At the HSE06 level, Ni on Ta's site in amorphous Ta2O5 (mean over sites) (remark: this method failed its lab check; a learned potential made the glass; the carrier often lies away from the defect; often metastable) shows a trap level Et − Ev (4-/3-) of 4.86 eV and a trap depth Ec − Et (4-/3-) of 0.03 eV.

At the r²SCAN with HSE06 band edges level, interstitial O in CsTa3O6(SeO3)2 in P-3m1 (remark: further charges may be stable) shows a trap level Et − Ev (0/2+) of 1.50 eV, a trap depth Ec − Et (0/2+) of 2.65 eV, a trap level Et − Ev (2-/0) of 2.00 eV and a trap depth Ec − Et (2-/0) of 2.14 eV.

At the r²SCAN with HSE06 band edges level, Mg on Sm's site in Sm2Ti2O5S2 in I4/mmm (remark: further charges may be stable; 4f levels left out) shows a trap level Et − Ev (-/0) of 0.24 eV.

According to DD-RSH-CAM, the point defect v_Ge in SrCa3Ge2 in #26 (Wyckoff position 2a (0, 0.36, 0.76)) (remark: further charges may be stable) has a trap level Et − Ev (+/2+) of 0.59 eV and a trap depth Ec − Et (+/2+) of 0.16 eV.

According to HSE06, the point defect v_Mg in MgCdO2 in #160 has a trap level Et − Ev (+/2+) of 0.08 eV and a trap depth Ec − Et (+/2+) of 2.09 eV.

According to r²SCAN with HSE06 band edges, the point defect Rh_i in delafossite CuRhO2 has a trap level Et − Ev (-/0) of 1.65 eV and a trap depth Ec − Et (-/0) of 0.60 eV.

At the r²SCAN+rVV10 with HSE06 band edges level, V on Te's site in ScVTe2O8 in P21/c (site 4e at 0.35 0.74 0.28) shows a trap level Et − Ev (0/+) of 2.06 eV, a trap depth Ec − Et (0/+) of 1.94 eV, a trap level Et − Ev (-/0) of 3.10 eV and a trap depth Ec − Et (-/0) of 0.90 eV.

According to HSE06, the point defect H_i in half-Heusler ScPdSb has a trap level Et − Ev (-/0) of 0.02 eV and a trap depth Ec − Et (-/0) of 0.45 eV.